tetragonal germanium(IV) oxide, +1.6% uniaxial strain along [001], other dimensions held / rigid-ion Morse (force field) / energy relative to the unstrained cell: 4.123 meV/atom / uniaxial stress, positive in tension: 8.621 GPa
Sn4SSe3 [#166], -2.4% uniaxial strain along [1-100] / r2SCAN meta-GGA / energy relative to the unstrained cell: 2.979 meV/atom / uniaxial stress, positive in tension: -1.467 GPa
Al3P2As [P3m1], +2.25% biaxial strain in the (0001) plane / r2SCAN meta-GGA / energy relative to the unstrained cell: 12.46 meV/atom / mean in-plane stress, positive in tension: 4.050 GPa
MgZnO2 (magnesium zinc oxide) [#123], -1.5% uniaxial strain along [110] / r2SCAN meta-GGA / energy relative to the unstrained cell: 1.461 meV/atom / uniaxial stress, positive in tension: -3.318 GPa
orthorhombic mercury monoxide, +2.25% shear strain between [100] and [001] / r²SCAN+D3(BJ) / energy relative to the unstrained cell: 0.287 meV/atom / shear stress: 0.251 GPa
Mn2Ge [P63/mmc], -0.5% biaxial strain in the (0001) plane / HSE06 hybrid DFT (remark: doubtful) / energy relative to the unstrained cell: 0.472 meV/atom / mean in-plane stress, positive in tension: -0.788 GPa
Cu2CdSiSeTe3 [#8], -1% uniaxial strain along [100] / r²SCAN+SOC / energy relative to the unstrained cell: 0.544 meV/atom / uniaxial stress, positive in tension: -0.656 GPa
SiCN2 [#31], +3% biaxial strain in the (001) plane, other dimensions held / r2SCAN meta-GGA / energy relative to the unstrained cell: 26.83 meV/atom / mean in-plane stress, positive in tension: 15.84 GPa